compound	space group	measured	functional	result
triclinic KSb2Se4	P-1, no. 2	-	r2SCAN+rVV10	net magnetic moment 0.00 μB per atom
As2O3	P21	As2O3 (claudetite, P21/c): size of the birefringence = 0.14 (greatest minus least index); As2O3 (isotropic, octahedral form, Fd-3m): refractive index = 1.755 (at 589 nm, made by sublimation)	r2SCAN, of the electrons alone, at long wavelengths	birefringence 0.177; refractive index 1.911
rhombohedral Co3MnY2	R-3m, no. 166	-	r²SCAN	volume 16.3 Å³ per atom
tetragonal MoTa2O6	P4_2/mnm, no. 136	-	r²SCAN	volume 11.8 Å³ per atom